DFT results

r2SCAN predicts that Th substituting for Ir at the Σ9 (221)[1-10] symmetric tilt grain boundary in fcc Ir (one Th atom per 0.45 nm² of boundary, pulled along its normal at 0 K with the lateral lattice held, 76-site bicrystal 5.4 Å across at its narrowest with boundaries 13 Å apart, strain counted from the clean bicrystal's length) (remark: not fully relaxed) has a largest interstitial hole radius at 21% strain, measured to the nearest atom centre of 3.4 Å and a largest lateral relative displacement of neighbouring atom pairs at 21% strain of 3.3 Å.